First-principles data

r²SCAN + SOC predicts that Br1 Hg1 Li1 S1 in Pmma has a spin-orbit-induced spin splitting in the valence band of 0.00 meV, a spin-splitting parameter α of the valence band of 0.00 eV Å, a CB spin splitting of 0.00 meV and a spin-splitting parameter α of the conduction band of 0.00 eV Å.

r²SCAN + SOC gives barium titanium sulfide (Ba2TiS4) in P2_1/c a spin-orbit-induced spin splitting in the valence band of 0.00 meV, a spin-splitting parameter α of the valence band of 0.00 eV Å, a CB spin splitting of 0.00 meV and a spin-splitting parameter α of the conduction band of 0.00 eV Å.

r²SCAN + SOC predicts that strontium gallium aluminum selenide (SrGaAlSe4) in P4/nbm has a spin-orbit-induced spin splitting in the valence band of 0.00 meV, a spin-splitting parameter α of the valence band of 0.00 eV Å, a CB spin splitting of 0.00 meV and a spin-splitting parameter α of the conduction band of 0.00 eV Å.

r²SCAN + SOC gives Br1 F2 Rb1 Sn1 in P2_1/m a spin-orbit-induced spin splitting in the valence band of 0.00 meV, a spin-splitting parameter α of the valence band of 0.00 eV Å, a CB spin splitting of 0.00 meV and a spin-splitting parameter α of the conduction band of 0.00 eV Å.

r²SCAN + SOC predicts that Cs1 K3 O5 Sb2 in Cm has a spin-orbit-induced spin splitting in the valence band of 0.00 meV and a CB spin splitting of 48 meV.

r²SCAN + SOC predicts that magnesium zirconium oxide (MgZr2O5) in Cmcm has a spin-orbit-induced spin splitting in the valence band of 0.00 meV, a spin-splitting parameter α of the valence band of 0.00 eV Å, a CB spin splitting of 0.00 meV and a spin-splitting parameter α of the conduction band of 0.00 eV Å.

r²SCAN + SOC predicts that rubidium sodium thallium chloride (Rb3NaTl2Cl6) in C2/m has a spin-orbit-induced spin splitting in the valence band of 0.00 meV, a spin-splitting parameter α of the valence band of 0.00 eV Å, a CB spin splitting of 0.00 meV and a spin-splitting parameter α of the conduction band of 0.00 eV Å.

r²SCAN + SOC gives Cs2ZrBi2 intermetallic in Ibam a spin-orbit-induced spin splitting in the valence band of 0.00 meV, a spin-splitting parameter α of the valence band of 0.00 eV Å, a CB spin splitting of 0.00 meV and a spin-splitting parameter α of the conduction band of 0.00 eV Å.

r²SCAN + SOC gives potassium protactinium sulfide (KPaS3) in R-3 a spin-orbit-induced spin splitting in the valence band of 0.00 meV, a spin-splitting parameter α of the valence band of 0.00 eV Å, a CB spin splitting of 0.00 meV and a spin-splitting parameter α of the conduction band of 0.00 eV Å.

r²SCAN + SOC predicts that Cs2SnSe3 in C2/m has a spin-orbit-induced spin splitting in the valence band of 0.00 meV, a spin-splitting parameter α of the valence band of 0.00 eV Å, a CB spin splitting of 0.00 meV and a spin-splitting parameter α of the conduction band of 0.00 eV Å.

r²SCAN + SOC predicts that cesium tetradecahydrononaborate (CsB9H14) in P-1 has a spin-orbit-induced spin splitting in the valence band of 0.00 meV, a spin-splitting parameter α of the valence band of 0.00 eV Å, a CB spin splitting of 0.00 meV and a spin-splitting parameter α of the conduction band of 0.00 eV Å.

r²SCAN + SOC gives B6 Ba2 O13 Zn2 in P-1 a spin-orbit-induced spin splitting in the valence band of 0.00 meV, a spin-splitting parameter α of the valence band of 0.00 eV Å, a CB spin splitting of 0.00 meV and a spin-splitting parameter α of the conduction band of 0.00 eV Å.

r²SCAN + SOC gives C19H12INO in P2_1 a spin-orbit-induced spin splitting in the valence band of 17 meV, a spin-splitting parameter α of the valence band of 0.09 eV Å and a CB spin splitting of 1 meV.

r²SCAN + SOC predicts that copper platinum iridium sulfide (CuPtIrS4) in Imma has a spin-orbit-induced spin splitting in the valence band of 0.00 meV, a spin-splitting parameter α of the valence band of 0.00 eV Å, a CB spin splitting of 0.00 meV and a spin-splitting parameter α of the conduction band of 0.00 eV Å.

r²SCAN + SOC predicts that calcium hafnium oxide (CaHf7O15) in P1 has a spin-orbit-induced spin splitting in the valence band of 0.00 meV, a CB spin splitting of 20 meV and a spin-splitting parameter α of the conduction band of 0.12 eV Å.

r²SCAN + SOC predicts that Mg1 Na4 Si2 Te6 in C2 has a spin-orbit-induced spin splitting in the valence band of 25 meV, a spin-splitting parameter α of the valence band of 0.39 eV Å and a CB spin splitting of 24 meV.

r²SCAN + SOC predicts that CsRbCuAs in P21/m has a spin-orbit-induced spin splitting in the valence band of 0.00 meV, a spin-splitting parameter α of the valence band of 0.00 eV Å, a CB spin splitting of 0.00 meV and a spin-splitting parameter α of the conduction band of 0.00 eV Å.

r²SCAN + SOC predicts that barium yttrium fluoride (Ba3Y2F12) in P4/mbm has a spin-orbit-induced spin splitting in the valence band of 0.00 meV, a spin-splitting parameter α of the valence band of 0.00 eV Å, a CB spin splitting of 0.00 meV and a spin-splitting parameter α of the conduction band of 0.00 eV Å.

r²SCAN + SOC gives barium dititanate (BaTi2O5) in C2 a spin-orbit-induced spin splitting in the valence band of 1 meV and a CB spin splitting of 0.00 meV.

r²SCAN + SOC gives AlAsSe3 in C2/m a spin-orbit-induced spin splitting in the valence band of 0.00 meV, a spin-splitting parameter α of the valence band of 0.00 eV Å, a CB spin splitting of 0.00 meV and a spin-splitting parameter α of the conduction band of 0.00 eV Å.

r²SCAN + SOC predicts that potassium indium antimonide (K3InSb2) in Ibam has a spin-orbit-induced spin splitting in the valence band of 0.00 meV, a spin-splitting parameter α of the valence band of 0.00 eV Å, a CB spin splitting of 0.00 meV and a spin-splitting parameter α of the conduction band of 0.00 eV Å.

r²SCAN + SOC predicts that In1 O6 Sc1 Te1 in P312 has a spin-orbit-induced spin splitting in the valence band of 1 meV and a CB spin splitting of 0.00 meV.

r²SCAN + SOC gives Br1 Cl1 H1 Rb3 in P2_1/m a spin-orbit-induced spin splitting in the valence band of 0.00 meV, a spin-splitting parameter α of the valence band of 0.00 eV Å, a CB spin splitting of 0.00 meV and a spin-splitting parameter α of the conduction band of 0.00 eV Å.

r²SCAN + SOC predicts that Br4 Ge1 Mg1 in R-3m has a spin-orbit-induced spin splitting in the valence band of 0.00 meV, a spin-splitting parameter α of the valence band of 0.00 eV Å, a CB spin splitting of 0.00 meV and a spin-splitting parameter α of the conduction band of 0.00 eV Å.

r²SCAN + SOC predicts that C12H20N2OSi in P2_1 has a spin-orbit-induced spin splitting in the valence band of 0.00 meV and a CB spin splitting of 0.00 meV.

r²SCAN + SOC gives barium aluminum sulfide (Ba3Al2S6) in C2/c a spin-orbit-induced spin splitting in the valence band of 0.00 meV, a spin-splitting parameter α of the valence band of 0.00 eV Å, a CB spin splitting of 0.00 meV and a spin-splitting parameter α of the conduction band of 0.00 eV Å.

r²SCAN + SOC predicts that C4H4O4Pb in P21/c has a spin-orbit-induced spin splitting in the valence band of 0.00 meV, a spin-splitting parameter α of the valence band of 0.00 eV Å, a CB spin splitting of 0.00 meV and a spin-splitting parameter α of the conduction band of 0.00 eV Å.

r²SCAN + SOC gives H1 Nb1 S1 Te1 in R3m a spin-orbit-induced spin splitting in the valence band of 190 meV and a CB spin splitting of 20 meV.

r²SCAN + SOC gives Bi2MgS4 in C2/m a spin-orbit-induced spin splitting in the valence band of 0.00 meV, a spin-splitting parameter α of the valence band of 0.00 eV Å, a CB spin splitting of 0.00 meV and a spin-splitting parameter α of the conduction band of 0.00 eV Å.

r²SCAN + SOC gives C13H14O2 in P21 a spin-orbit-induced spin splitting in the valence band of 0.00 meV and a CB spin splitting of 0.00 meV.

r²SCAN + SOC gives bismuth indium sulfide (BiInS3) in P2_1/m a spin-orbit-induced spin splitting in the valence band of 0.00 meV, a spin-splitting parameter α of the valence band of 0.00 eV Å, a CB spin splitting of 0.00 meV and a spin-splitting parameter α of the conduction band of 0.00 eV Å.

r²SCAN + SOC predicts that C6H4N3NaO3S in P2_1/c has a spin-orbit-induced spin splitting in the valence band of 0.00 meV, a spin-splitting parameter α of the valence band of 0.00 eV Å, a CB spin splitting of 0.00 meV and a spin-splitting parameter α of the conduction band of 0.00 eV Å.